formula	system	theory	remark	result
amorphous Ga-Zn oxide (Ga:Zn = 5:1)	Ga atom (bonded to 4 O; 3.41 Å from the defect) at an O vacancy with one H 2.2 Å away (charge -1; as H on metal; the missing O was bonded to 2 Ga and 1 Zn; the metals nearest to the vacant site are Ga at 1.6 Å, Ga at 1.7 Å, Zn at 2.4 Å, Ga at 3.0 Å and Ga at 3.1 Å)	HSE06 on r2SCAN geometries	such values missed their lab check; a learned potential made the glass; metals trap two of the electrons	quadrupole coupling C_Q of ⁷¹Ga 11.3 MHz
amorphous In-Ga-Zn-O (In:Ga:Zn = 1:4:1)	Ga atom (bonded to 4 O at 1.83 to 1.95 Å) (the 3rd highest in coupling of 3 such), undefected host, quenched structure no. 7	HSE06 on r2SCAN geometries	such values missed their lab check; a learned potential made the glass; the sign means little, as η is near 1	quadrupole coupling C_Q of ⁷¹Ga 16.7 MHz
amorphous indium gallium oxide with an atomic In:Ga ratio of 1:5	Ga atom (bonded to 5 O; 3.50 Å from the defect) at interstitial H (charge -1; as H on metal; nearest metals Ga at 1.5 Å, Ga at 3.0 Å, Ga at 3.0 Å, Ga at 3.2 Å and Ga at 3.3 Å)	HSE06 on r2SCAN geometries	such values missed their lab check; a learned potential made the glass; usually not the lowest form at this charge	quadrupole coupling C_Q of ⁷¹Ga -9.2 MHz
amorphous Ga2O3	Ga atom (bonded to 5 O; to 6 O without the defect; 3.26 Å from the defect) at interstitial H (charge -1; as a hydroxyl; nearest metals Ga at 2.5 Å, Ga at 2.5 Å, Ga at 2.7 Å, Ga at 2.9 Å and Ga at 3.1 Å)	HSE06 on r2SCAN geometries	such values missed their lab check; a learned potential made the glass; metals trap two of the electrons	quadrupole coupling C_Q of ⁷¹Ga -6.8 MHz
amorphous gallium zinc oxide with an atomic Ga:Zn ratio of 1:1	Ga atom (bonded to 5 O at 1.83 to 2.08 Å), undefected host, quenched structure no. 8	HSE06 on r2SCAN geometries	such values missed their lab check; a learned potential made the glass	quadrupole coupling C_Q of ⁷¹Ga -22.3 MHz
amorphous gallium zinc oxide with an atomic Ga:Zn ratio of 2:1	Ga atom (bonded to 4 O; 2.95 Å from the defect) at an O vacancy holding one H (charge -1; as H on metal; the missing O was bonded to 2 Ga and 1 Zn; nearest metals Ga at 1.4 Å, Zn at 1.8 Å, Ga at 2.2 Å, Ga at 3.1 Å and Ga at 3.2 Å)	r2SCAN meta-GGA	such values missed their lab check; a learned potential made the glass; metals trap two of the electrons	quadrupole coupling C_Q of ⁷¹Ga 20.5 MHz; field-gradient asymmetry η 0.63
amorphous In-Ga-Zn-O (In:Ga:Zn = 1:2:1)	Ga atom (neighbours O at 1.79, 1.80, 1.88 and 1.90 Å; nearest metal Ga at 3.12 Å; 2.42 Å from the defect) at interstitial H (charge +1; as a hydroxyl; nearest metals Ga at 2.4 Å, Ga at 2.5 Å, Zn at 2.9 Å, In at 3.1 Å and Ga at 3.2 Å)	LAK on r2SCAN geometries	such values missed their lab check; a learned potential made the glass	quadrupole coupling C_Q of ⁷¹Ga 14.8 MHz; field-gradient asymmetry η 0.85
amorphous In-Ga-Zn-O (In:Ga:Zn = 2:1:3)	Ga atom (neighbours O at 1.82, 1.86 and 1.90 Å; H at 1.55 Å; nearest metal Zn at 3.04 Å; 1.55 Å from the defect) at an O vacancy with one H 2.2 Å away (charge -1; as H on metal; the missing O was bonded to 1 Ga and 2 Zn; the metals nearest to the vacant site are In at 1.6 Å, In at 1.8 Å, Ga at 2.5 Å, Zn at 2.6 Å and Zn at 3.2 Å)	r2SCAN meta-GGA	such values missed their lab check; a learned potential made the glass; the structure isn't a minimum in HSE06; metals trap two of the electrons, and in HSE06 such forms are almost never as stable as charge +1; includes a lasting rearrangement of the glass	quadrupole coupling C_Q of ⁷¹Ga -17.0 MHz; field-gradient asymmetry η 0.59
amorphous gallium zinc oxide with an atomic Ga:Zn ratio of 1:2	Ga atom (with a share of the trapped electrons; neighbours O at 1.89, 1.90 and 1.95 Å; nearest metal Zn at 2.34 Å; 1.94 Å from the defect) at an O vacancy (charge 0; the missing O was bonded to 2 Ga and 1 Zn; nearest metals Zn at 1.5 Å, Ga at 1.9 Å, Ga at 2.4 Å, Ga at 2.9 Å and Zn at 3.2 Å)	HSE06 on r2SCAN geometries	such values missed their lab check; a learned potential made the glass; includes a lasting rearrangement of the glass	quadrupole coupling C_Q of ⁷¹Ga -30.9 MHz; field-gradient asymmetry η 0.14
amorphous In-Ga-Zn-O (In:Ga:Zn = 1:3:2)	Ga atom (bonded to 5 O at 1.88 to 2.01 Å), undefected host, quenched structure no. 8	r2SCAN meta-GGA	such values missed their lab check; a learned potential made the glass	quadrupole coupling C_Q of ⁷¹Ga 24.1 MHz; field-gradient asymmetry η 0.68
amorphous indium gallium oxide with an atomic In:Ga ratio of 1:1	Ga atom (bonded to 4 O; 3.05 Å from the defect) at an O vacancy holding two H (charge +2; as one H on metal and a hydroxyl; the missing O was bonded to 3 Ga; nearest metals Ga at 1.9 Å, Ga at 2.0 Å, Ga at 2.4 Å, In at 3.3 Å and Ga at 3.3 Å)	LAK on r2SCAN geometries	such values missed their lab check; a learned potential made the glass	quadrupole coupling C_Q of ⁷¹Ga 12.3 MHz
amorphous indium gallium oxide with an atomic In:Ga ratio of 1:2	Ga atom (bonded to 6 O; to 5 O without the defect; 2.54 Å from the defect) at interstitial H (charge -1; as a hydroxyl; nearest metals In at 2.5 Å, In at 2.5 Å, Ga at 2.5 Å, Ga at 2.6 Å and In at 2.6 Å)	HSE06 on r2SCAN geometries	such values missed their lab check; a learned potential made the glass; metals trap two of the electrons, and in HSE06 such forms are almost never as stable as charge +1	quadrupole coupling C_Q of ⁷¹Ga -10.1 MHz
amorphous indium gallium oxide with an atomic In:Ga ratio of 2:1	Ga atom (bonded to 6 O; 3.50 Å from the defect) at an O vacancy holding one H (charge +1; as H on metal; the missing O was bonded to 2 In and 2 Ga; nearest metals Ga at 1.8 Å, Ga at 2.6 Å, In at 2.7 Å, Ga at 3.5 Å and Ga at 3.5 Å)	r2SCAN meta-GGA	such values missed their lab check; a learned potential made the glass; includes a lasting rearrangement of the glass	quadrupole coupling C_Q of ⁷¹Ga -8.7 MHz; field-gradient asymmetry η 0.23
amorphous In-Ga-Zn-O (In:Ga:Zn = 2:1:2)	Ga atom (bonded to 5 O at 1.86 to 2.07 Å), undefected host, quenched structure no. 5	r2SCAN meta-GGA	such values missed their lab check; a learned potential made the glass	quadrupole coupling C_Q of ⁷¹Ga -9.7 MHz; field-gradient asymmetry η 0.11
amorphous In-Ga-Zn-O (In:Ga:Zn = 1:3:6)	Ga atom (bonded to 4 O at 1.80 to 1.93 Å), undefected host, quenched structure no. 6	r2SCAN meta-GGA	such values missed their lab check; a learned potential made the glass	quadrupole coupling C_Q of ⁷¹Ga -21.2 MHz; field-gradient asymmetry η 0.56
amorphous In-Ga-Zn-O (In:Ga:Zn = 5:1:6)	Ga atom (bonded to 4 O; 3.83 Å from the defect) at an O vacancy holding one H (charge +1; as H on metal; the missing O was bonded to 2 In and 2 Zn; nearest metals Zn at 2.0 Å, In at 2.1 Å, In at 2.1 Å, Ga at 3.7 Å and Ga at 3.7 Å)	r2SCAN meta-GGA	such values missed their lab check; a learned potential made the glass; includes a lasting rearrangement of the glass	quadrupole coupling C_Q of ⁷¹Ga 12.1 MHz; field-gradient asymmetry η 0.71